DFT results

interstitial O near the interfaces of the Hf0.5Zr0.5O2/SiO2 stack on Si(001), SiO2/Si(001) interface 1 (upper Si face), 0.9 Å into the a-SiO2, bound to 2 Si in the +1 charge state and 2 Si in the -2 state by HISS (remark: one site in one model; its rebonding leaves an atom further out short of a bond; the defect moves or rebonds away from this site; not converged with the cell's size; its depth differs with its charge; the same calculation in HSE06 missed its lab check) → U_eff (q = -1) -2.19 eV
uncoated TiN(100) substrate, ordered monolayer of the phosphonic acid C7H9O3P (R-PO(OH)2 → RPO3H* + ½ H2, R = benzyl) by optB88-vdW on rev-vdW-DF2 geometries (remark: not checked against measurements; a small difference, which magnifies errors) → energy change per molecule added on taking the packing density from 3.20 to 3.74 per nm² (negative if energy is released) -4.5 eV, energy change per molecule added on taking the packing density from 3.74 to 4.48 per nm² (negative if energy is released) -3.4 eV
amorphous In-Zn oxide (In:Zn = 1:5), Zn atom (bonded to 4 O; 3.72 Å from the defect) at interstitial H (charge -1; as H on metal; nearest metals Zn at 1.7 Å, Zn at 1.7 Å, Zn at 2.1 Å, Zn at 2.6 Å and In at 3.1 Å) by r²SCAN (remark: not checked against measurements; a learned potential made the glass; usually not the lowest form at this charge; without the cell's charged background, about 0.2 eV higher per unit of positive charge; with the core hole its sign may differ) → ΔEB(Zn 1s, initial state) with respect to the pristine-film Zn average 0.02 eV, ΔEB(Zn 1s, initial state) with respect to the same site in the defect-free cell 0.00 eV
cubic Y2O3 [Ia-3], Al on Y's site next to N on O's site, charge 0, spin 1/2, on the Y site with 6 O at a mean 2.28 Å, about C1 symmetry by r2SCAN on HSE06 geometries → spin population summed over all Al atoms -0.01 electrons, spin population summed over all N atoms 0.86 electrons, spin population summed over all O atoms 0.13 electrons, spin population summed over all Y atoms 0.02 electrons
an α-In2Se3-type monolayer of Ga2Se2Te (Se-Ga-Se-Ga-Te from the bottom), relaxed from a polar start, fourfold metal below and sixfold above by HSE06 on r2SCAN+rVV10 geometries (remark: not checked against measurements; another form is lower than the polar one) → computed energy band gap 0.60 eV
W/o-Hf0.5Zr0.5O2/W stack in short circuit ((001)-oriented Pca2_1 film, (110)-oriented metal), 8 cation planes thick, ordered alloy, bcc W strained to fit the film, abrupt single-domain model, polarization counted from cubic fluorite, with 1/2 O added and 1/2 H added for each outermost cation at its top interface, polarized toward the top interface by RPBE on r2SCAN+rVV10 geometries (remark: not checked against measurements) → through-thickness electric field in the film (positive along P, negative against it) 1.0 MV/cm
(0001) surface of β-Si3N4 bearing 6.0 OH and 6.0 NH per square nanometer, band of the symmetric N-C stretch of CH3 bonded to N (3 modes per cell) at the reacting site after the step O-H* + Hf(NMe2)4 → O-Hf(NMe2)3* + HNMe2, cell area 1.5 nm² by r2SCAN+rVV10 (remark: such values missed their lab check in r2SCAN+rVV10; the product may have lower forms) → harmonic vibrational frequency (intensity-weighted average) 956 1/cm, harmonic vibrational frequency upon H-to-D isotopic substitution 827 1/cm
clean Cu(111), Br atom (in BrGa; bonded to Ga) of reacted GaBr3 (split into BrGa (on Cu) and 2 × Br (on Cu)), coverage = 1.14/nm2 by PBEsol ΔSCF on r2SCAN+rVV10 geometries (remark: not checked against measurements; other products may be lower; a charge-transfer final state, so the main line may lie higher) → Br 3d5/2 BE shift (after adding the work function of the surface without adsorbates, reference: Br attached to Ga in GaBr3 vapor) -2.52 eV
CoH(PF3)4 adsorbate on Si-terminated CoSi2(111) bearing 6.1 Co atoms nm⁻², surface cell area 1.49 nm² by rev-vdW-DF2 (remark: this method missed its lab check on clean surfaces; an adsorbed state may be short-lived; it binds differently on the clean surface) → shift in adsorption energy vs. the clean surface (positive if weaker) -0.45 eV
adsorbed Al(CH3)2ClF on Al/Ru-terminated RuAl(110) by r2SCAN+rVV10//rev-vdW-DF2 (remark: the same calculation in rev-vdW-DF2 missed its lab check; an adsorbate has partly split; the slab's lower magnetic state isn't used) → formation energy E_f with respect to solid aluminum and gaseous CH4, HCl, HF and H2 -3.18 eV
m-hafnium oxide, Nb_Hf–V_O complex, charge 0, spin 1/2, on the O site with 4 Hf at a mean 2.20 Å, about C1 symmetry, nucleus: Hf with 6 O at 2.03 to 2.24 Å, 3.41 Å from the atom with the most spin by PBEsol on HSE06 geometries (remark: hardly checked against measurements for such a metal; the isotropic part lacks core polarization) → isotropic component of the ¹⁷⁷Hf hyperfine tensor -4.90 MHz, ¹⁷⁷Hf anisotropic hyperfine parameter b (A∥ = a + 2b) 1.31 MHz
Al(N(CH3)2)2Cl adsorbed on Al-terminated NiAl(100) by r2SCAN+rVV10//rev-vdW-DF2 (remark: the same calculation in rev-vdW-DF2 missed its lab check on binding energies) → harmonic free energy of adsorption at 10 Pa and 200 °C -2.22 eV, harmonic free energy of adsorption at 10 Pa and 300 °C -1.89 eV, harmonic free energy of adsorption at 10 Pa and 400 °C -1.57 eV
the reaction NiCp2* → Ni(cyclo[CCHCHCHCH])(Cp)* + H* on Ni/Si-terminated NiSi(010) (axes b < a < c) by RPBE//rev-vdW-DF2 (remark: may include a sideways shift of the top layer, which this method favours) → forward barrier Ea,fwd, referenced to the adsorbed reactant 1.12 eV, transition-state energy relative to the gas-phase reactant 0.23 eV
polar orthorhombic (Pca21) HfO2 with Y on 12.5% of the cation sites and compensating vacancies on 3.12% of the O sites, (001) film, -2% biaxial strain, one Hf28Y4O62 SQS by r2SCAN+rVV10 → crystal volume per cation-sublattice site 32.97 Å^3, mean polar shift of the anions from ideal fluorite positions 0.243 Å, in-plane film stress, averaged over the two in-plane directions (tensile > 0) -9.4 GPa
a-InGaZnO4 obtained at a quenching rate of 3 K ps⁻¹, O atom (bonded to 1 In, 1 Ga and 1 Zn; 3.15 Å from the defect) at an O vacancy (charge 0; the missing O was bonded to 1 In, 1 Ga and 1 Zn; nearest metals Ga at 1.6 Å, Zn at 1.6 Å, In at 1.9 Å, Ga at 3.5 Å and Ga at 3.6 Å) by LAK on r2SCAN geometries (remark: such values missed their lab check; a learned potential made the glass) → C_Q (e²qQ/h) of ¹⁷O 3.52 MHz
amorphous Ga2O3, O atom (bonded to 3 Ga; 3.85 Å from the defect) (the higher in coupling of 2 such) at an O vacancy (charge +2; the missing O was bonded to 3 Ga; nearest metals Ga at 1.7 Å, Ga at 2.1 Å, Ga at 2.8 Å, Ga at 3.1 Å and Ga at 3.6 Å) by r²SCAN (remark: such values missed their lab check; a learned potential made the glass; includes a lasting rearrangement of the glass) → C_Q (e²qQ/h) of ¹⁷O 5.39 MHz, ηQ 0.50